Calculated properties

We ran RPBE//rev-vdW-DF2 on the reaction Si2Cl6* → 2 SiCl3* on Ni-terminated δ-Ni2Si(100) (axes b < a < c) precovered with 13.4 Si per nm² (1.05 nm² surface supercell) (remark: a lower path, on which other bonds change too, may exist; only an estimate, as no saddle converged; the reactant is unbound in this method, so this means little) and found that its activation barrier relative to the adsorbed reactant is 1.48 eV. When the reaction NiO(tmeda)* → Ni(tmeda)* + O* on Ni(111) (tmeda: tetramethylethylenediamine) is calculated with optB88-vdW//rev-vdW-DF2 (remark: the same calculation in rev-vdW-DF2 missed its lab check; the saddle has no imaginary mode on a rigid slab), the activation barrier relative to the adsorbed reactant is 0.05 eV. When the reaction IrO(MeCp)* → Ir(MeCp)* + O* on Ir(100) is calculated with optB88-vdW//rev-vdW-DF2 (remark: the same calculation in rev-vdW-DF2 missed its lab check; an adsorbate's ring lies on the surface, and has nearly left its metal), the activation barrier relative to the adsorbed reactant is 0.60 eV. When the reaction Hf(CH3O)(MeCp)2(CH2)* → Hf(CH3O)(MeCp)2* + CH2* on Hf/N-terminated HfN(100) is calculated with optB88-vdW//rev-vdW-DF2 (remark: the same calculation in rev-vdW-DF2 missed its lab check; only an estimate, as no saddle converged), the activation barrier relative to the adsorbed reactant is 1.35 eV.